strontium lead titanium oxide (SrPbTi2O6) (Pmm2) was studied in AM05+U (remark: doubtful), where its hole mass (harmonic mean over directions) equals 1.486 m_e.